DFT results

crystal & space group & functional & E$_{form}$ [eV atom⁻¹] \\
\hline
Pt5PdSe12 & C2/m & rev-vdW-DF2 & -0.35 \\